{"compound": "second transition state in the aqueous cleavage of the Ti-N bond of Ti(OOH)(OH)2-NHTi(OH)3 (a cluster model of titanium nitride in peroxide) by HF", "system": "3 further explicit waters, etchant at 1 mol/L, a path on which the metal first binds the new group; at this point: Ti-N breaks", "method": "ωB97M-V/SMD//B3LYP-D4", "bond order (Wiberg) of the Ti–N linkage to the departing fragment": 0.06, "q_IAO(central Ti) [e]": 1.51, "leaving-nitrogen IAO charge [e]": -0.90}
{"compound": "second transition state in the aqueous cleavage of the Ti-N bond of Ti(OOH)(OH)2-NHTi(OH)3 (a cluster model of titanium nitride in peroxide) by HO2⁻ (keeping its O-O bond)", "system": "3 further explicit waters, etchant at 1 mol/L, a path on which the metal first binds the new group; at this point: 2 H transfers", "method": "ωB97M-V/SMD//B3LYP-D4", "bond order (Wiberg) of the Ti–N linkage to the departing fragment": 0.47, "q_IAO(central Ti) [e]": 1.38, "leaving-nitrogen IAO charge [e]": -0.95}